ScIn2Al2GaN6 [Cm] / PET-OMat-S (machine-learned potential) / volume 13.2 Å³ per atom
trigonal Ge$_{2}$Si [P3m1, trigonal], Al substitutional on Si ($\mathrm{Al_{Si}}$) (site 1 of 2), biaxial ε$_{∥}$ = +4.5% in (0001) ({111} in cubic indices), 1/8 substitution / rSCAN (remark: doubtful: it includes the strain energy of another functional's geometry) / substitution energy 0.17 eV
FeB-type hafnium monosilicide, neutral Hf vacancy ($\mathrm{V_{Hf}}$), calculated in a cell of 32 atoms / GGA-PBE / mean outward shift of the defect site's first shell of neighbours -0.079 Å / largest shift of a host atom 0.112 Å
hexagonal CuSbTi [P6$_{3}$/mmc, hexagonal], Hf substitutional on Ti ($\mathrm{Hf_{Ti}}$), substitution level 1/12 / vdW-DF-cx (remark: doubtful: it includes the strain energy of another functional's geometry) / substitution energy 0.00 eV
monoclinic Te$_{4}$TiZn [P2/m, monoclinic], (100) facet, d$_{slab}$ = 17.7 Å / LDA / work function 5.25 eV
orthorhombic ordered NiSi$_{0.5}$Ge$_{0.5}$ [Pmc2$_{1}$, orthorhombic], (010) facet, d$_{slab}$ = 5.6 Å / GGA-PBEsol / surface energy 2.23 J/m²
monoclinic CdMg$_{5}$S$_{2}$Se$_{4}$ [Cm, monoclinic] / MACE-MPA-0 (machine-learned potential) / transverse speed of sound in a polycrystal 2.282 km/s / elastic Debye temperature 256.5 K
rhombohedral ordered Sn$_{0.5}$Ge$_{0.5}$Se$_{0.5}$Te$_{0.5}$ [R3m, rhombohedral], (11$\bar{2}$0) facet, d$_{slab}$ = 8.4 Å / GGA-PBEsol / surface energy 0.32 J/m²
hcp Fe [P63/mmc], (0001) surface, 5.8 Å film / rSCAN (remark: doubtful) / work function 5.27 eV; vs lab value: Fe (Im-3m): work function = 4.4 eV (photoelectric)
rhombohedral ordered Hg$_{0.5}$Zn$_{0.5}$Se$_{0.5}$Te$_{0.5}$ [R3m, rhombohedral] / Stillinger-Weber (force field) / volume 28.2 Å³ per atom
K2MoO4 [Fd-3m] / PBE0 / calculated widest gap near the Fermi level 6.850 eV / calculated gap between filled and empty levels 6.850 eV
rhombohedral PtRh [R$\bar{3}$m, rhombohedral], (11$\bar{2}$0) facet, d$_{slab}$ = 5.5 Å / PET-MAD-S 1.6 (machine-learned potential) / surface energy 2.44 J/m²